Calculated properties

Task: estimate the SevenNet-0 (machine-learned potential) result for substitutional Zn on the In site (ZnIn) in Al3GaInN5 (R3m) (1 out of 4).
Answer: substitution energy 0.0 eV